Calculated properties

crystal, space group, method, remark, formation enthalpy [eV atom⁻¹], lab value
BaSrCuP2, "Cmc2_1, no. 36", PBEsol+D3(BJ), doubtful: it includes the strain energy of another functional's geometry, -0.76, -
SnSe, F-43m, rev-vdW-DF2, -, -0.16, SnSe (Pnma): formation enthalpy -94.1 kJ/mol (298 K)
Pb6SSe4Te, "P3m1, no. 156", r2SCAN, -, -0.64, -
Rh4CuZnGa2, P4/mmm, vdW-DF-cx, doubtful: it includes the strain energy of another functional's geometry, -0.48, -
Ba2IrAu, "R3m, no. 160", PBEsol, -, -0.27, -
Mg2Ge3ZnS6, "P2/m, no. 10", PET-OMAD-S (machine-learned potential), -, -0.72, -
ZrAu2Al, Fm-3m, LDA, -, -0.61, -
Co2PtAl4, "R-3m, no. 166", LAK, doubtful: it includes the strain energy of another functional's geometry, -0.49, -
Ba2Fe2OSe2Br2, I4/mmm, PBEsol, -, -1.24, -
FeCo3Pt, "P2_1/m, no. 11", HSE06, doubtful: it includes the strain energy of another functional's geometry, -0.24, -
CrNi3Se2S2, "Cmm2, no. 35", MS1, doubtful: it includes the strain energy of another functional's geometry, -0.33, -
SrMg2Au2Al2, "R-3m, no. 166", PET-OMat-S (machine-learned potential), -, -0.48, -
RuMo2SiN2, P4mm, r2SCAN, -, -0.26, -
ScPt6Cd, "P4/mmm, no. 123", HSE06, -, -0.76, -
Mg2AuInS4, "I-42m, no. 121", LDA, doubtful: it includes the strain energy of another functional's geometry, -0.93, -
Ca2MnO4, "I4/mmm, no. 139", r2SCAN, not the ground state, -2.80, -
BaCuSb, "P6_3/mmc, no. 194", vdW-DF-cx, -, -0.71, -
MnB4, "Immm, no. 71", PET-OMat-S (machine-learned potential), -, -0.26, -
Fe5Ga4Si, "P4/mmm, no. 123", HSE06, doubtful: it includes the strain energy of another functional's geometry, 0.27, -
Y2Co3NiSi4, "C222, no. 21", PBEsol, -, -0.90, -
PdTa2O6, "P4_2/mnm, no. 136", r2SCAN, -, -2.41, -
Al5N2As2Sb, "R3m, no. 160", vdW-DF-cx, doubtful: it includes the strain energy of another functional's geometry, -0.39, -
LiHSe, Pmc21, r2SCAN, -, -0.74, -
K2AgCuTe2, "P-6m2, no. 187", r2SCAN, -, -0.71, -